Calculated properties

ωB97M-V//ωB97X-D3(BJ) gives the gas-phase dissociation TiF4(CO)⁺ (in loosely held pieces) → TiF4⁺ + CO (remark: not checked against measurements; DFT may falsely share the charge between the ion's pieces) an energy change on dissociation at 0 K of 2.12 eV.

ωB97M-V//ωB97X-D3(BJ) predicts that the gas-phase dissociation InMeI2⁺ → InI2⁺ + CH3 (remark: not checked against measurements) has an energy change on dissociation at 0 K of 1.10 eV.

ωB97M-V//ωB97X-D3(BJ) predicts that the gas-phase dissociation TaCl4(OMe)⁻ → TaCl3(OMe)⁻ + Cl (remark: not checked against measurements; far from the other functionals; spin-contaminated) has an energy change on dissociation at 0 K of 4.45 eV.

ωB97M-V//ωB97X-D3(BJ) predicts that the gas-phase dissociation ZrCl3(OSiH3)⁻ → ZrCl2(OSiH3) + Cl⁻ (remark: not checked against measurements) has an energy change on dissociation at 0 K of 2.69 eV.

ωB97M-V//ωB97X-D3(BJ) predicts that the gas-phase dissociation SbHF2⁺ (rearranged) → SbHF⁺ + F (remark: not checked against measurements) has an energy change on dissociation at 0 K of 4.08 eV.

ωB97M-V//ωB97X-D3(BJ) gives the gas-phase dissociation InMe(iBu)⁺ → InMe⁺ + iBu (remark: not checked against measurements) an energy change on dissociation at 0 K of 2.84 eV.

ωB97M-V//ωB97X-D3(BJ) predicts that the gas-phase dissociation EtCOOH⁺ → C2H5 + HOCO⁺ (parent molecule: propionic acid) (remark: not checked against measurements) has an energy change on dissociation at 0 K of 1.75 eV.

ωB97M-V//ωB97X-D3(BJ) predicts that the gas-phase formation of CF3⁺ from Se(CF3)⁺ by elimination of atomic Se (remark: not checked against measurements) has an energy change on dissociation at 0 K of 1.63 eV.

ωB97M-V//ωB97X-D3(BJ) predicts that the gas-phase dissociation SnHBr⁺ → SnH + Br⁺ (remark: not checked against measurements) has an energy change on dissociation at 0 K of 6.00 eV.

ωB97M-V//ωB97X-D3(BJ) predicts that the gas-phase dissociation MeOCH2CH2OMe⁺ → CH3OCH2CH2⁺ (rearranged) + OCH3 (parent molecule: 1,2-dimethoxyethane) (remark: not checked against measurements) has an energy change on dissociation at 0 K of 0.54 eV.

ωB97M-V//ωB97X-D3(BJ) gives the gas-phase dissociation MgH(NMe2)⁺ → MgH + NMe2⁺ (remark: not checked against measurements; a ground state's spin is unsure; the ion is taken intact, though it has a lower isomer) an energy change on dissociation at 0 K of 4.52 eV.

ωB97M-V//ωB97X-D3(BJ) gives the gas-phase dissociation GaH3(PMe3)⁻ (in loosely held pieces) → GaH2(PMe3)⁻ + H (remark: not checked against measurements; the ion is at best metastable; a dipole-bound anion wouldn't show in this basis) an energy change on dissociation at 0 K of 2.34 eV.

ωB97M-V//ωB97X-D3(BJ) predicts that SiHCl2⁺ → SiCl2⁺ + H (gas phase) (remark: not checked against measurements) has an energy change on dissociation at 0 K of 3.78 eV.

ωB97M-V//ωB97X-D3(BJ) predicts that anion dissociation (RuOF3⁻ → RuF3 + O⁻, gas phase) (remark: not checked against measurements; unsure, as CCSD(T) disagrees; a ground state's spin is unsure) has an energy change on dissociation at 0 K of 5.95 eV.

ωB97M-V//ωB97X-D3(BJ) predicts that the gas-phase dissociation n-C3F7I⁺ → C2F5 + CF2I⁺ (parent molecule: heptafluoro-1-iodopropane) (remark: not checked against measurements) has an energy change on dissociation at 0 K of 1.72 eV.

ωB97M-V//ωB97X-D3(BJ) predicts that the gas-phase dissociation AlCl2(NMe3)⁺ → AlCl(NMe3) + Cl⁺ (remark: not checked against measurements) has an energy change on dissociation at 0 K of 10.95 eV.

ωB97M-V//ωB97X-D3(BJ) gives the gas-phase dissociation SiMe3I⁻ (in loosely held pieces) → SiMe3 + I⁻ (remark: not checked against measurements; the ion is at best metastable; a dipole-bound anion wouldn't show in this basis) an energy change on dissociation at 0 K of 0.38 eV.

ωB97M-V//ωB97X-D3(BJ) gives the dissociation of gaseous SbCl2(NCO)⁻ into SbCl2⁻ and NCO (remark: not checked against measurements; a ground state's spin is unsure) an energy change on dissociation at 0 K of 3.38 eV.

ωB97M-V//ωB97X-D3(BJ) predicts that the gas-phase dissociation Mo(iPrCp)H2⁻ → Mo(iPrCp)H + H⁻ (remark: not checked against measurements; a ground state's spin is unsure) has an energy change on dissociation at 0 K of 3.17 eV.

ωB97M-V//ωB97X-D3(BJ) predicts that the dissociation of BaH2⁻ into BaH⁻ and H in the gas phase (remark: not checked against measurements) has an energy change on dissociation at 0 K of 2.27 eV.

ωB97M-V//ωB97X-D3(BJ) predicts that the gas-phase dissociation Hf(OMe)3(SMe)⁺ → Hf(OMe)2(SMe)⁺ + OCH3 (remark: not checked against measurements) has an energy change on dissociation at 0 K of 3.22 eV.

ωB97M-V//ωB97X-D3(BJ) gives the gas-phase dissociation GeCl3(dmp)⁻ → GeCl2(dmp) + Cl⁻ (dmp: 3-dimethylaminopropyl) (remark: not checked against measurements) an energy change on dissociation at 0 K of 1.46 eV.

ωB97M-V//ωB97X-D3(BJ) predicts that the gas-phase dissociation B(SiMe3)Cl2⁻ → B(SiMe3)Cl + Cl⁻ (remark: not checked against measurements) has an energy change on dissociation at 0 K of 2.13 eV.

ωB97M-V//ωB97X-D3(BJ) predicts that the gas-phase dissociation SiH2(OiPr)⁺ → SiH2 + OiPr⁺ (rearranged) (remark: not checked against measurements) has an energy change on dissociation at 0 K of 2.53 eV.

ωB97M-V//ωB97X-D3(BJ) predicts that the gas-phase dissociation SnCl3(OMe)⁻ → SnCl2(OMe) + Cl⁻ (remark: not checked against measurements) has an energy change on dissociation at 0 K of 2.24 eV.

ωB97M-V//ωB97X-D3(BJ) gives the gas-phase dissociation GeH3(NHtBu)⁺ → GeH3 + NHtBu⁺ (rearranged) (remark: not checked against measurements) an energy change on dissociation at 0 K of 0.21 eV.

ωB97M-V//ωB97X-D3(BJ) predicts that the gas-phase dissociation Mo(EtCp)(CO)(NO)⁺ → Mo(EtCp)(CO)⁺ + NO (remark: not checked against measurements; far from the other functionals; the double hybrid and the other functionals disagree) has an energy change on dissociation at 0 K of 2.54 eV.

ωB97M-V//ωB97X-D3(BJ) gives the gas-phase dissociation BCl2(StBu)⁻ → BCl2 + StBu⁻ (remark: not checked against measurements) an energy change on dissociation at 0 K of 2.64 eV.

ωB97M-V//ωB97X-D3(BJ) predicts that the reaction SiClBrI2⁺(g, rearranged) → SiClI2⁺(g) + Br(g) (remark: not checked against measurements) has an energy change on dissociation at 0 K of 1.64 eV.

ωB97M-V//ωB97X-D3(BJ) gives the gas-phase dissociation ZnFBr⁺ → ZnF⁺ + Br (remark: not checked against measurements) an energy change on dissociation at 0 K of 2.07 eV.

ωB97M-V//ωB97X-D3(BJ) predicts that the gas-phase dissociation SiH2F⁻ → SiHF⁻ + H (remark: not checked against measurements) has an energy change on dissociation at 0 K of 3.24 eV.

ωB97M-V//ωB97X-D3(BJ) gives the gas-phase dissociation Re(NMe2)⁺ → Re + NMe2⁺ (remark: not checked against measurements; a ground state's spin is unsure; the ion is taken intact, though it has a lower isomer) an energy change on dissociation at 0 K of 4.04 eV.